First-principles data

orthorhombic Cs2AgNbSe4 (Fddd, #70) was studied in DFT-PBEsol, where its computed band gap equals 1.82 eV.